{"formula": "K2ZrTiO6", "sg": "P2/m", "case": "2 + 2 superlattice", "xc": "rMS-RPBEl", "calculated bandgap [eV]": 2.0}
{"formula": "Co4Fe2AlGa", "sg": "P4/mmm", "case": "1 + 1 superlattice", "xc": "PET-OMat-S (machine-learned potential)", "average volume per atom [Å³ per atom]": 12}
{"formula": "tetragonal Co2InS2", "sg": "I4/mmm", "xc": "vdW-DF2", "net spin moment [Bohr magnetons per atom]": 0.3}
{"formula": "ZrIr2Si", "sg": "Cmcm", "xc": "PET-OMAD-S (machine-learned potential)", "formation enthalpy [eV per atom]": -1.0}
{"formula": "orthorhombic Sn3Se", "sg": "Pmm2", "xc": "LDA", "density of states within about 0.4 eV of the Fermi energy [states/eV per atom]": 0.448}
{"formula": "monoclinic ordered Si0.5Ge0.5O2", "sg": "P2_1", "case": "2 + 2 superlattice", "xc": "HSE06", "average volume per atom [Å³ per atom]": 15}
{"formula": "hexagonal Y2CuAgO4", "sg": "P-6m2", "case": "1 + 1 superlattice", "xc": "RPA@r²SCAN", "formation enthalpy [eV per atom]": -2.6}
{"formula": "tetragonal BeHgSiGeAs4", "sg": "I-4", "case": "1 + 1 superlattice", "xc": "r2SCAN", "effective mass of electrons [m0]": 0.23}
{"formula": "MgCo2In", "sg": "P4/mmm", "xc": "HSE06", "calculated bandgap [eV]": 0.0}
{"formula": "orthorhombic Sr2Y2Ag2SeSTe4", "sg": "Amm2", "xc": "HSE06", "calculated bandgap [eV]": 1.6}
{"formula": "orthorhombic HfZrZnN", "sg": "Amm2", "case": "1 + 1 superlattice", "xc": "PBEsol", "average volume per atom [Å³ per atom]": 15}
{"formula": "orthorhombic CoNi4Ir7", "sg": "Cmmm", "xc": "HSEsol", "density of states within about 0.4 eV of the Fermi energy [states/eV per atom]": 0.877}
{"formula": "orthorhombic Nb2NiRu", "sg": "Pmmm", "case": "3 + 3 superlattice", "xc": "r2SCAN", "average volume per atom [Å³ per atom]": 15}
{"formula": "monoclinic PbGe5", "sg": "P2_1/m", "xc": "r2SCAN", "mean interatomic distance between germanium and its 4 nearest neighbouring atoms [Å]": 2.531}
{"formula": "tetragonal Ti2As", "sg": "I4/mmm", "xc": "r2SCAN", "a-axis lattice constant [Å]": 3.672, "lattice parameter c [Å]": 14.19, "theoretical density [g cm⁻³]": 5.927, "mean NN distance [Å]": 2.605, "mean interatomic distance between titanium and its 5 nearest neighbouring atoms [Å]": 2.632}
{"formula": "SrNiRuGe2", "sg": "I-4m2", "xc": "PBEsol", "average volume per atom [Å³ per atom]": 18}
{"formula": "orthorhombic NbNi", "sg": "Pmma", "xc": "revTPSS", "remark": "doubtful: it includes the strain energy of another functional's geometry", "formation enthalpy [eV per atom]": -0.2, "measured": "NbNi (phase not stated): formation enthalpy -45.2 kJ/mol, or -0.234 eV/atom"}
{"formula": "tetragonal MgLa2CoCd", "sg": "P4/mmm", "xc": "r2SCAN", "density of states within about 0.4 eV of the Fermi energy [states/eV per atom]": 0.797}
{"formula": "EuFCl", "sg": "P4/nmm", "xc": "PBEsol", "formation enthalpy [eV per atom]": -3.2}
{"formula": "SnZnS2", "case": "atomically thin sheet, two layers, parallel, S over S", "xc": "HSE06", "density of states within about 0.2 eV of the Fermi energy [states/eV per atom]": 0.195}
{"formula": "cubic ReSSe", "sg": "F-43m", "xc": "rSCAN", "remark": "doubtful: it includes the strain energy of another functional's geometry", "formation enthalpy [eV per atom]": -0.6}
{"formula": "FeRuN4", "sg": "P21212", "case": "2 + 2 superlattice", "xc": "PET-OMat-S (machine-learned potential)", "Hill-averaged shear modulus G_H [GPa]": 172.0, "modulus of elasticity (Hill average) [GPa]": 427.1, "isotropic Poisson ratio (VRH)": 0.241, "polycrystalline longitudinal elastic wave velocity v_l [km s⁻¹]": 8.486, "S-wave velocity of the polycrystalline material [km s⁻¹]": 4.954, "elastic-constant Debye temperature T_D [K]": 804.4}
{"formula": "LiLa2AuO2TeS", "sg": "Pmm2", "case": "1 + 1 superlattice", "xc": "MACE-MPA-0+D3(BJ) (machine-learned potential)", "formation enthalpy [eV per atom]": -2.3}
{"formula": "rhombohedral Nb3TaTiMo2", "sg": "R-3m", "case": "2 + 2 superlattice", "xc": "LDA", "remark": "doubtful: it includes the strain energy of another functional's geometry", "formation enthalpy [eV per atom]": -0.1}